Calculated properties

Formula & Symmetry & System & Theory & Result \\
\hline
tetragonal ordered Ba2Ga3Al4Si0.5Ge0.5 & I-42m & - & PBEsol & volume 22 Å³/atom \\
orthorhombic Al4N3P & Cmc21 & neutral V(N) defect (site 2 of 2), 48-atom cell & HSE06 & mean outward shift of the defect site's first shell of neighbours 0.101 Å; largest shift of a host atom 0.243 Å \\